formula; method; remark; result
Al₂O₃(01−12) (corundum type) with a NiAl(110) overlayer; r2SCAN+rVV10; this method failed a lab check: a work of adhesion's change between two substrates; "work of separation 1.20 J/m²; work of adhesion (at most twice the metal's surface energy) 1.20 J/m²; contact angle 113 degrees"
Fm-3m LaSe(100) on Fm-3m InTe(100); r2SCAN+rVV10; -; "work of separation 1.60 J/m²; shortest distance across 3.35 Å; contact potential -2.15 eV"
F-43m ZnTe(110) on Fm-3m MgO(100); r2SCAN+rVV10; -; "work of separation 0.249 J/m²; shortest distance across 3.27 Å; interface dipole 0.234 eV"
rhombohedral trifluoride-structured AlF₃(11−20) with an In(101) overlayer; r2SCAN+rVV10; this method failed a lab check: a work of adhesion's change between two substrates; "work of separation 0.190 J/m²; work of adhesion (at most twice the metal's surface energy) 0.195 J/m²; contact angle 129 degrees"